{"compound": "hafnon (HfSiO4)", "system": "B substituting for Si complexed with an O monovacancy, charge +1, Cs symmetry, local vibrational mode: the highest of 3", "method": "r2SCAN meta-GGA", "mode kinetic energy fraction on the defect B": 0.69, "highest single-atom kinetic energy fraction of the mode among 3 O neighbors at 1.39 Å from the defect B atom": 0.12, "mode kinetic energy fraction on O at 1.39 Å from the defect B atom (2nd highest value among 3 such neighbors)": 0.06, "mode kinetic energy fraction on O at 1.39 Å from the defect B atom (3rd highest value among 3 such neighbors)": 0.06, "vibration angle of the defect's B atom with respect to the c-axis [°]": 21}
{"compound": "2H-WSe2", "system": "O substituting for Se complexed with a Se monovacancy, 2H polytype, at the measured lattice, charge 0, C3v symmetry, local vibrational mode: the highest of 2", "method": "r2SCAN meta-GGA", "mode kinetic energy fraction on the defect O": 0.93, "kinetic energy fraction of the mode localised on the largest contributor of the 3 W neighbours at 2.05 Å from the defect O": 0.02, "2nd highest kinetic energy distribution (KED) fraction among the 3 tungsten atoms 2.05 Å from the defect's oxygen": 0.02, "mode KE fraction on one W at 2.05 Å from defect O (3rd highest of 3 values)": 0.02, "vibration angle of the defect's O atom with respect to the c-axis [°]": 0}
{"compound": "InP", "system": "Be substituting for In complexed with O substituting for P, charge +2, Cs symmetry, local vibrational mode: the 3rd highest of 8 found about its light atoms, an asymmetric P-Be-P stretch", "method": "r2SCAN meta-GGA", "mode kinetic energy fraction on the defect Be": 0.82, "kinetic energy fraction of the mode localized on the larger contributor of the 2 P neighbors at 2.16 Å from the defect Be": 0.09, "lesser of the fractional contributions to the mode kinetic energy from the 2 P neighbours 2.16 Å away from the Be of the defect": 0.09, "displacement angle θ relative to ⟨110⟩ (defect Be) [°]": 0}
{"compound": "sapphire (Al2O3)", "system": "Hf substituting for Al complexed with an O interstitial, charge -1, C1 symmetry, local vibrational mode: the 2nd highest of 3, mostly of atoms other than the defect's O", "method": "r2SCAN meta-GGA", "mode kinetic energy fraction on O at 2.14 Å from the defect's O": 0.28, "fraction of the mode's kinetic energy on a nearby O atom": 0.26, "mode kinetic energy fraction on O at 2.16 Å from the defect's O": 0.23, "mode kinetic energy fraction on the defect O": 0.03}
{"compound": "A-type La2O3", "system": "Hf substituting for La complexed with H at an interstitial site, charge 0, at a 4-fold site of O, Cs symmetry, local vibrational mode: the 3rd highest of 5", "method": "r2SCAN meta-GGA", "mode kinetic energy fraction on the defect H": 0.90, "mode kinetic energy fraction on O at 2.54 Å from the defect H atom (higher value of 2 such neighbors)": 0.02, "kinetic energy distribution (KED) fraction for the more weakly contributing of 2 O atoms located 2.54 Å from the defect H": 0.02, "vibration angle of the defect's H atom with respect to the c-axis [°]": 9}
{"compound": "bixbyite In2O3", "space_group": "#206", "system": "Ga substituting for In complexed with Si substituting for In, charge +1, C1 symmetry, local vibrational mode: the 4th highest of 4 found about its light atoms", "method": "r2SCAN meta-GGA", "highest single-atom kinetic energy fraction of the mode among 3 O neighbors at 1.70 Å from the defect Si atom": 0.32, "mode kinetic energy fraction on O at 1.70 Å from the defect Si atom (2nd highest value among 3 such neighbors)": 0.29, "mode kinetic energy fraction on the defect Si": 0.18, "normalized kinetic energy distribution (KED) weight in the mode for a neighboring O atom 1.67 Å away from the defect's Si": 0.03, "mode kinetic energy fraction on O at 1.70 Å from the defect Si atom (3rd highest value among 3 such neighbors)": 0.02}
{"compound": "zircon (ZrSiO4)", "system": "O monovacancy complexed with H at an interstitial site, charge -2, C1 symmetry, local vibrational mode: the only one, mainly a stretch of Zr-H", "method": "r2SCAN meta-GGA", "mode kinetic energy fraction on the defect H": 0.99, "vibration angle of the defect's H atom with respect to the c-axis [°]": 76}
{"compound": "wurtzite GaN", "space_group": "P63mc", "system": "B on Ga's site next to Fe on Ga's site, charge 0, C1 symmetry, local vibrational mode: the 3rd highest of 7", "method": "r2SCAN meta-GGA", "remark": "may lie within the host's longitudinal optical band", "mode kinetic energy fraction on the defect B": 0.35, "normalized kinetic energy distribution (KED) weight in the mode for a neighboring N atom 1.67 Å away from the defect's B": 0.14, "normalized kinetic energy distribution (KED) weight in the mode for a neighboring N atom 1.68 Å away from the defect's B": 0.09, "normalized kinetic energy distribution (KED) weight in the mode for a neighboring N atom 1.65 Å away from the defect's B": 0.08, "normalized kinetic energy distribution (KED) weight in the mode for a neighboring N atom 1.66 Å away from the defect's B": 0.02, "vibration angle of the defect's B atom with respect to the c-axis [°]": 51}
{"compound": "HfO2", "space_group": "Pca21", "system": "interstitial H next to interstitial H, charge -2, C1 symmetry, local vibrational mode: the 5th highest of 6, shared by the defect's H and H", "method": "r2SCAN meta-GGA", "mode kinetic energy fraction on the defect H with the longer nearest-neighbor H–Hf distance": 0.72, "fraction of the mode's kinetic energy on the defect H atom that is closer to its nearest Hf": 0.24}
{"compound": "ZnO", "system": "Mg substituting for Zn complexed with Si substituting for Zn, charge +2, Cs symmetry, local vibrational mode: the 4th highest of 9 found about its light atoms, mostly of atoms other than the defect's Si and Mg", "method": "r2SCAN meta-GGA", "remark": "further local modes may be missing", "normalized kinetic energy distribution (KED) weight in the mode for a neighboring O atom 1.67 Å away from the defect's Si": 0.26, "highest single-atom kinetic energy fraction of the mode among 3 O neighbors at 1.66 Å from the defect Si atom": 0.24, "mode kinetic energy fraction on O at 1.66 Å from the defect Si atom (2nd highest value among 3 such neighbors)": 0.24, "mode kinetic energy fraction on O at 1.66 Å from the defect Si atom (3rd highest value among 3 such neighbors)": 0.24}
{"compound": "GaP", "system": "P interstitial, charge 0, Cs symmetry, local vibrational mode: the 3rd highest of 3 found about its light atoms, mostly of atoms other than the defect's P, in a phonon gap", "method": "r2SCAN meta-GGA", "fractional contribution to the mode kinetic energy from one P neighbor 2.10 Å from the defect's P": 0.67, "fraction of the mode's kinetic energy on a nearby Ga atom (larger contribution of 2 such atoms)": 0.10, "fraction of the mode's kinetic energy on a nearby Ga atom (smaller contribution of 2 such atoms)": 0.10, "mode kinetic energy fraction on the defect P": 0.03}
{"compound": "zinc-blende Si0.5Ge0.5", "space_group": "#216", "system": "Ga substituting for Si complexed with P substituting for Ge, an ordered alloy, charge 0, C3v symmetry, local vibrational mode: the 2nd highest of 4, mainly a stretch of Ga-P, in a phonon gap", "method": "r2SCAN meta-GGA", "mode kinetic energy fraction on the defect P": 0.51, "fractional contribution to the mode kinetic energy from a Ga neighbour 2.44 Å away from the P of the defect": 0.14, "kinetic energy fraction of the mode localised on the largest contributor of the 3 Si neighbours at 2.33 Å from the defect P": 0.07, "2nd highest kinetic energy distribution (KED) fraction among the 3 silicon atoms 2.33 Å from the defect's phosphorus": 0.07, "mode KE fraction on one Si at 2.33 Å from defect P (3rd highest of 3 values)": 0.07, "displacement angle θ relative to ⟨111⟩ (defect P) [°]": 0}
{"compound": "MgO", "space_group": "Fm-3m", "system": "Li on Mg's site next to N on O's site, charge +3, Cs symmetry, local vibrational mode: the highest of 3", "method": "r2SCAN meta-GGA", "mode kinetic energy fraction on the defect N": 0.58, "mode kinetic energy fraction on O at 1.38 Å from the defect N atom (higher value of 2 such neighbors)": 0.20, "kinetic energy distribution (KED) fraction for the more weakly contributing of 2 O atoms located 1.38 Å from the defect N": 0.20, "displacement angle θ relative to ⟨111⟩ (defect N) [°]": 8}
{"compound": "3C-SiC", "space_group": "F-43m", "system": "C on Si's site next to interstitial H, 3C polytype, charge +1, C3v symmetry, local vibrational mode: the highest of 4, mainly a stretch of C-H", "method": "r2SCAN meta-GGA", "mode kinetic energy fraction on the defect H": 0.93, "fractional contribution to the mode kinetic energy from a C neighbour 1.09 Å away from the H of the defect": 0.06, "displacement angle θ relative to ⟨111⟩ (defect H) [°]": 0}
{"compound": "HfZrO4", "space_group": "Pc", "system": "C on O's site next to Si on Hf's site, polar orthorhombic phase, Hf and Zr in alternate (001) planes, charge +2, at a 4-fold site of O, C1 symmetry, local vibrational mode: the 3rd highest of 3, shared by the defect's Si and C", "method": "r2SCAN meta-GGA", "remark": "may lie within the host's longitudinal optical band", "mode kinetic energy fraction on the defect C": 0.48, "normalized kinetic energy distribution (KED) weight in the mode for a neighboring O atom 1.44 Å away from the defect's C": 0.29, "mode kinetic energy fraction on the defect Si": 0.10, "normalized kinetic energy distribution (KED) weight in the mode for a neighboring O atom 1.69 Å away from the defect's Si": 0.03}
{"compound": "C", "space_group": "#227", "system": "substitutional S complexed with H at an interstitial site, charge -1, Cs symmetry, local vibrational mode: the 2nd highest of 3, a bend or wag of H across its bond to S", "method": "r2SCAN meta-GGA", "mode kinetic energy fraction on the defect H": 0.96, "displacement angle θ relative to ⟨110⟩ (defect H) [°]": 2}